{"formula": "SrCa3Ru2Ga2", "sg": "Cm", "case": "+1.12% shear strain between [010] and [100]", "xc": "PET-OMAD-S (machine-learned potential)", "energy relative to the unstrained structure [meV/atom]": 0.251, "shear stress σs [GPa]": 0.215}
{"formula": "FePtNi3", "sg": "Cmcm", "xc": "EAM (force field)", "mean atomic volume [A^3/atom]": 11.5}
{"formula": "VCo4Si5", "sg": "P3m1", "xc": "HSE12s+SOC", "average DOS within approximately ±0.2 eV of the Fermi level [states/eV per atom]": 0.337}
{"formula": "YTi2N3", "sg": "I4/mmm", "xc": "OFR2", "mean atomic volume [A^3/atom]": 11.1}
{"formula": "HfZrO2Se2", "sg": "Pmm2", "xc": "AM05", "remark": "doubtful: it includes the strain energy of another functional's geometry", "formation energy per atom [eV per atom]": -2.14}
{"formula": "TaW3S5Se3", "sg": "Cm", "case": "(100) biaxial strain, ε = -2%", "xc": "r2SCAN+D3(BJ)", "mean atomic volume [A^3/atom]": 18.6}
{"formula": "Ca3Hf2Se7", "sg": "I4/mmm", "xc": "GGA-PBEsol", "mean atomic volume [A^3/atom]": 26.6}
{"formula": "UCo5Si3", "sg": "P4/mmm", "xc": "HISS", "calculated E_gap [eV]": 0.00}